Calculated properties

We ran rev-vdW-DF2 on LiBa2Zn (space group R3m) and found that its average volume per atom is 39.8 Å³ per atom.